Calculated properties

## In2O3(111) (bixbyite, clean surface), surface In atom (bonded to 4 O, and to F of the adsorbate; 0.8 Å below the adsorbate-free surface's top heavy atom; one of 2 alike) beside reacted NF3 (split into NO (with O from the slab, on O) and 3 × F (on In)), surface concentration Γ = 0.56 nm⁻²
r2SCAN+rVV10 results
remark: other products may be lower
d_min(In–O): 2.09 Å
longest In–O bond length: 2.24 Å
length of the In-F bond to the adsorbed species: 2.20 Å